crystal; symmetry; case; functional; remark; result
platinum palladium telluride PtPdTe4; C2/m, monoclinic; (110) facet, 4.0 Å film; r2SCAN+D3(BJ); -; density of states N(E) averaged over approximately EF ± 0.2 eV 0.653 states/eV per atom
intermetallic TiCuAl; P-6m2, hexagonal; -; GGA-PBEsol; -; "density of states N(E) averaged over approximately EF ± 0.2 eV 0.800 states/eV per atom; ⟨vF⟩ 2.947 10⁵ m/s; isotropic shear modulus μ (Hill approximation) 77.52 GPa; VRH Young's modulus 194.3 GPa; C11 249.9 GPa; C12 87.95 GPa"
Mn2CrCGe; I4/mcm; -; GGA-PBEsol; doubtful; "density of states N(E) averaged over approximately EF ± 0.2 eV 0.816 states/eV per atom; electron spin polarization in an energy window around EF -39.02 %; isotropic shear modulus μ (Hill approximation) 113.9 GPa; VRH Young's modulus 292.8 GPa; C11 430.7 GPa; C12 136.4 GPa"
magnesium lanthanum iridium silicide MgLaIrSi2; I-4m2, tetragonal; (100) facet, 6.2 Å film; N12; -; density of states N(E) averaged over approximately EF ± 0.2 eV 0.700 states/eV per atom
YPd2Si2; -; (100) film, about 8 Å thick; GGA-PBEsol; doubtful; density of states N(E) averaged over approximately EF ± 0.2 eV 0.583 states/eV per atom
C2 Hf1 N2 Ti3(11-20) slab; R3m, rhombohedral; 7.7 Å film; r2SCAN+SOC; -; density of states N(E) averaged over approximately EF ± 0.2 eV 0.329 states/eV per atom
intermetallic CaAuIn2(001) slab; Cmcm, orthorhombic; 11.3 Å film; vdW-DF-cx; -; density of states N(E) averaged over approximately EF ± 0.2 eV 0.680 states/eV per atom
intermetallic Au8Sn(001) slab; I4/mmm, tetragonal; 4.1 Å film; DFT-LDA; -; density of states N(E) averaged over approximately EF ± 0.2 eV 0.399 states/eV per atom
intermetallic TaNi5; C2/m, monoclinic; -; HSE; -; density of states N(E) averaged over approximately EF ± 0.2 eV 0.424 states/eV per atom
intermetallic HfTiMnRh; P4mm, tetragonal; -; GGA-PBEsol; -; "density of states N(E) averaged over approximately EF ± 0.2 eV 0.265 states/eV per atom; ⟨vF⟩ 3.790 10⁵ m/s; isotropic shear modulus μ (Hill approximation) 80.08 GPa; VRH Young's modulus 211.8 GPa; C11 349.1 GPa; C12 108.4 GPa"
intermetallic CoNi5(11-20) slab; P-6m2, hexagonal; 3.7 Å film; GGA-PBEsol; -; "density of states N(E) averaged over approximately EF ± 0.2 eV 1.707 states/eV per atom; electron spin polarization in an energy window around EF -74.91 %; maximum atom-resolved spin moment 1.979 μ_B"
intermetallic Ag9Cu(101) slab; P4/mmm, tetragonal; 8.5 Å film; PBEsol+D3(BJ); -; density of states N(E) averaged over approximately EF ± 0.2 eV 0.304 states/eV per atom